First-principles data

| Crystal | System | Method | Remark | Result |
|---|---|---|---|---|
| interstitial O in amorphous In-Zn-O with an In/Zn atomic ratio of 1/1 | at a site where it rests at charge 0 as a peroxide ion, with O bonded to Zn at 2.08 Å, In at 2.18 Å, and O bonded to Zn at 1.96 Å, In at 2.19 Å, Zn at 2.36 Å, Fermi level at the conduction band minimum, against ½O2 | HSE | a learned potential made the glass; not checked against measurements, and a related check on crystals missed; one site in one model | formation energy of the defect in the 0 charge state 1.01 eV; formation energy of the defect in the -2 charge state -0.32 eV |
| Rh(CH2CHCH2)2 on the (111) surface of rhodium | - | r2SCAN+rVV10//rev-vdW-DF2 | the same calculation in rev-vdW-DF2 missed its lab check; the slab's lower magnetic state isn't used | formation energy (reference species: Rh(s), CH4(g), H2(g)) 5.27 eV |
| SiCH3 adsorbed on the Si-terminated TaSi2(10-12) surface | - | RPBE//rev-vdW-DF2 | the same calculation in rev-vdW-DF2 missed its lab check | ΔE_form with CH4, SiH4 and H2 gases as the energy reference -0.04 eV |
| interstitial H near SiO2-covered polar faces of GaN | 3.9 Å into the amorphous SiO2 from interface 2, the N face, (000-1), of GaN against SiO2, bonded to 1 O at charge +1, bonded to 1 Ga at charge -1, Fermi level at the VBM of GaN, against H2 molecules | HISS | one site in one model; probably a metastable form; not checked against measurements | formation energy, charge state 0 2.27 eV; formation energy, charge state -1 3.95 eV |
| one added water molecule (whole or as two hydroxyls) in amorphous In-Zn oxide (In:Zn = 1:5) | at a site beside a void where it rests at charge 0 as two hydroxyls, with O bonded to Zn at 2.03 Å, Zn at 2.07 Å, In at 2.19 Å, and O bonded to Zn at 1.96 Å, Zn at 1.96 Å, Fermi level at the conduction band minimum, against water vapour | DD-PBE0 | a learned potential made the glass; not checked against measurements, and a related check on crystals missed; without dispersion; one site in one model | formation energy of the defect in the 0 charge state -1.09 eV |
| CH3CH(CH3)NC(CH3)NC(CH3)2O adsorbed on Cu(111) | - | optB88-vdW//rev-vdW-DF2 | the same calculation in rev-vdW-DF2 missed its lab check | formation energy with CH4(g), NH3(g), H2O(g) and H2(g) as reference species 6.34 eV |
| RhAl(110) slab with Al/Rh termination carrying adsorbed Al(CH3CH(CH2)CH3)(CH2CHCH2) | - | RPBE//rev-vdW-DF2 | the same calculation in rev-vdW-DF2 missed its lab check | formation energy (reference species: Al(s), CH4(g), H2(g)) 5.68 eV |
| HfO2/Si(001) interface with a nearby oxygen vacancy | 2.6 Å into the amorphous HfO2 from interface 2, the lower (001) face of Si against HfO2, at a site bonded to 3 Hf, Fermi level at the VBM of Si, against O2 molecules | HSE | one site in one model; not checked against measurements | formation energy, charge state +1 4.60 eV; formation energy, charge state 0 6.19 eV |
| O_i point defect near the interface of a-HfO2 on a-In3GaZn2O8 | 5.8 Å into the amorphous In3GaZn2O8 from interface 2, bonded to 1 O at charge +2, bonded to 1 Ga + 2 In + 1 Zn at charge -2, Fermi level at the VBM of amorphous In3GaZn2O8, against O2 molecules | HISS | one site in one model; includes a wider rearrangement of the stack; the defect moves or rebonds away from this site; not converged with the cell's size; not checked against measurements | formation energy, charge state +2 -2.05 eV |
| NH2/IrSi(011), Si-terminated, axes b < a < c | - | rev-vdW-DF2 | this method missed its lab check | formation energy (reference species: NH3(g), H2(g)) -0.93 eV |
| interstitial F in amorphous InGaZnO4 (cooled at 270 K/ps) | at a site where it rests at charge -1 as a fluoride ion, with F bonded to Zn at 2.21 Å, In at 2.21 Å, In at 2.28 Å, Fermi level at the conduction band minimum, against ½F2 | HISS | a learned potential made the glass; not checked against measurements; one site in one model | formation energy of the defect in the -1 charge state -3.58 eV |
| amorphous indium zinc oxide (1:2 In:Zn) with one O replaced by N | oxygen position formerly bound to zinc at 1.92, 1.99 and 2.08 Å and indium at 2.10 Å, Fermi level at the bottom of the conduction band, relative to half a molecule each of N2 and O2 | HSE06 (relaxed in HSE06) | a learned potential made the glass; not checked against measurements, and a related check on crystals missed; one site in one model | formation energy of the defect in the +1 charge state 4.65 eV; formation energy of the defect in the 0 charge state 4.78 eV; formation energy of the defect in the -1 charge state 3.84 eV |
| BH2 adsorbed on (CH3)3CN-precovered Mo(110) with 2.9 (CH3)3CN per nm² | slab area 1.75 × 10⁻¹⁴ cm² per cell | RPBE//rev-vdW-DF2 | the same calculation in rev-vdW-DF2 missed its lab check on clean surfaces | formation energy (reference species: BH3(g), H2(g)) -1.73 eV |
| model 2 of the a-SiO2/a-InGaZnO4 interface with a nearby oxygen vacancy | site in the amorphous SiO2 film, 3.0 Å off interface 2, CN = 2 (Si), electron chemical potential at the a-InGaZnO4 VBM, with respect to O2 molecules | r²SCAN | one site in one model; a nearby site is lower; a lower state of another sort isn't counted; not checked against measurements | formation energy, charge state 0 5.39 eV |
| interstitial O near the interfaces of ZrO2 on an interfacial SiO2 layer on Si(001) | 3.2 Å into the amorphous ZrO2 from interface 3, the second interface of SiO2 with ZrO2, bonded to 3 Zr at charge -2, Fermi level at the VBM of Si, against O2 molecules | HSE | one site in one model; not converged with the cell's size; not checked against measurements | formation energy, charge state -2 -2.61 eV |
| H_i point defect near the interface of a-Al2O3 on a-InGaZn4O7 | within amorphous InGaZn4O7, 2.2 Å off interface 1, attached to 1 O in charge state q = +1, to 2 Ga in charge state q = -1, electron chemical potential at the VBM of a-InGaZn4O7, H2 molecules as reference | r²SCAN | one site in one model; not checked against measurements | formation energy, charge state +1 -1.92 eV; formation energy, charge state 0 2.37 eV; formation energy, charge state -1 3.28 eV |